ωB97X-D3(BJ) run on gas-phase abstraction from TaF5 by SiH3 to form TaF4 and SiH3F finished: activation entropy at 298 K and 1 bar (from separated reactants, doublet path) = -147.5 J/(mol K), zero-point contribution to the activation enthalpy (from separated reactants, doublet path) = 8.7 kJ/mol
r²SCAN+rVV10 run on otherwise clean Ge(001)-2×1 with an in-plane strain of +1.5%, reaction H* + H* → H2(g) (recombinative desorption) at the two atoms of one dimer (Ge-H and Ge-H), periodic surface cell, 2.64 nm² finished: zero-point correction to the activation barrier = -0.13 eV, zero-point correction to the reaction energy (to the separated products) = -0.13 eV
scalar-relativistic PBE0 run on an isolated pair of neutral Na and Hf atoms, lowest electronic state found, classical scattering by the repulsive part of the potential, by centre-of-mass energy (remark: not checked against measurements) finished: momentum-transfer cross section (at 100 eV) = 3.59 Å², momentum-transfer cross section (at 300 eV) = 2.07 Å², momentum-transfer cross section (at 1000 eV) = 1.07 Å², momentum-transfer cross section (at 3000 eV) = 0.535 Å²
transition-state theory on optB88-vdW//r²SCAN+rVV10 run on amorphous Si3N4 with 4.3 NH2 and 4.3 NH per nm², reaction [C2H2O2]H* + RuO4 → [C2H2O2]ORuO2(OH)* at a full inhibitor layer of acetic acid (bound by AcOH + NH2* → C2H3O2* + NH3; 4.3 per nm²), less one molecule per cell,, 1.16 nm² cell, gas at 10 Pa (remark: not checked against measurements; its edge-sharing tetrahedra may be unusually reactive; one patch of a glass that a learned potential made; the slab has a lower form; with estimated vibrations) finished: log10 of the net rate per site in s⁻¹, ignoring competing reactions (150 °C) = -6.6, log10 of the net rate per site in s⁻¹, ignoring competing reactions (250 °C) = -5.5, log10 of the net rate per site in s⁻¹, ignoring competing reactions (350 °C) = -6.2
transition-state theory on r²SCAN+rVV10 run on clean (110) surface of tungsten, reaction [C4H10O3P]H* + HfCp(NMe2)3 → [C4H10O3P]Hf(C5H5)(NMe2)2* + HNMe2 (HfCp(NMe2)3 = (cyclopentadienyl)tris(dimethylamido)hafnium) at a full inhibitor layer of butylphosphonic acid (bound by BuPO3H2 → PC4H10O3* + ½ H2; 5.4 per nm²), 10 Pa gas pressure, 1.48 nm² cell (remark: not checked against measurements; from a constrained structure, not a true saddle; the final products' energy is unknown; with estimated vibrations) finished: log10 of the net rate per site in s⁻¹, ignoring competing reactions (150 °C) = -71.3, log10 of the net rate per site in s⁻¹, ignoring competing reactions (250 °C) = -59.0, log10 of the net rate per site in s⁻¹, ignoring competing reactions (350 °C) = -50.7
rev-vdW-DF2//r²SCAN+rVV10 run on non-crystalline SiO2 with 4.1 surface OH groups per square nanometer, reaction [C6H4N3]* + HfCl4 → Cl* + [C6H4N3]HfCl3 at a full inhibitor layer of benzotriazole (bound by benzotriazole + OH* → C6H4N3* + H2O; 2.1 per nm²), simulation cell cross-section 1.45 nm² (remark: not checked against measurements; one patch of a glass that a learned potential made; the slab has a lower form) finished: reaction energy (from the separated reactants to the adsorbed products) = 0.08 eV, reaction energy (from the separated reactants to the separated products) = 0.61 eV
PBE0-D3(BJ) run on gaseous Hf(NHMe)(OMe)3 finished: Hf-N distance (centre to ligand) = 2.032 Å, Hf-O distance (centre to ligand) = 1.915 Å, intrinsic atomic orbital charge on the central Hf = 1.54 e, Bader charge on the central Hf = 2.63 e
r²SCAN+rVV10 run on a-MoO3 with 4.1 OH/nm² (Mo native oxide model), reaction Mo(NtBu)2(NMe2)2 → Mo(NtBu)2(NMe2)* + NMe2* (Mo(NtBu)2(NMe2)2 = bis(tert-butylimido)bis(dimethylamido)molybdenum), simulation cell cross-section 1.46 nm² (remark: this method missed its lab check on barriers; an electron probably moves on adsorption; from a constrained structure, not a true saddle; one patch of a glass that a learned potential made; the adsorbed molecule is an ion) finished: activation barrier (from the adsorbed state) = 0.82 eV
r²SCAN+rVV10//rev-vdW-DF2 run on reaction MoH* → Mo* + H* on Mo/N-terminated β-Mo2N(001) (remark: the same calculation in rev-vdW-DF2 missed its lab check) finished: activation barrier from the adsorbed reactant = 0.40 eV
ωB97X-D3(BJ) run on gaseous [(InCl3)2]⁺, doublet, cation of: indium trichloride dimer finished: zero-point energy = 0.225 eV, lowest harmonic wavenumber = 51 cm-1, highest harmonic wavenumber = 442 cm-1
r²SCAN+rVV10 run on Zr(NMe2)4 adsorbed on bare Si(100), with buckled dimers (p(2×2)), coverage 0.85 per nm², intact finished: deformation energy of the surface = 0.72 eV, deformation energy of the adsorbate = 2.83 eV, interaction energy of the deformed adsorbate and surface = -7.96 eV, nonlocal dispersion term of the adsorption energy = -0.86 eV
RPBE//rev-vdW-DF2 run on the reaction SiHCl2* → SiHCl* + Cl* on Co/Si-terminated CoSi(100) finished: activation barrier from the adsorbed reactant = 0.20 eV
HSE06 + Boltzmann transport with a constant mean free path run on hafnium silicon selenide (P4/nmm), r²SCAN geometry (remark: not checked against measurements) finished: transverse orbital magnetoresistance Δρ/ρ (averaged over three axes, with field times mean free path at 100 T nm) = 5.3 %, transverse orbital magnetoresistance Δρ/ρ (averaged over three axes, with field times mean free path at 1000 T nm) = 160 %, longitudinal orbital magnetoresistance Δρ/ρ (averaged over three axes, with field times mean free path at 100 T nm) = 3.4 %, longitudinal orbital magnetoresistance Δρ/ρ (averaged over three axes, with field times mean free path at 1000 T nm) = 41 %
r²SCAN+rVV10 run on CpH adsorbed on bare NiSi(010), in the setting Pnma, whose b is the shortest axis, coverage 0.89 per nm², intact (remark: the thin slab distorts; the surface is metastable, as it has a lower form) finished: net Bader charge on the adsorbate = -1.27 e, work function change on adsorption = -0.60 eV
ωB97X-D3(BJ) run on gaseous PCl2(OEt)⁺, doublet, cation of: dichloro(ethoxy)phosphine finished: Hirshfeld charge on the P atom = 0.51 e, least positive Hirshfeld charge on one Cl atom = 0.14 e, most positive Hirshfeld charge on one Cl atom = 0.16 e, Hirshfeld charge on the ethoxo ligand = 0.20 e, Hirshfeld spin population on the P atom = 0.54, lowest Hirshfeld spin population on one Cl atom = 0.15
LDA run on wurtzite GaN with 8.33% Gd on the cation sublattice, (0001) film, -2% epitaxial strain, one Ga44Gd4N48 SQS supercell (remark: not checked against measurements) finished: longitudinal sound speed along c at open circuit = 7.52 km/s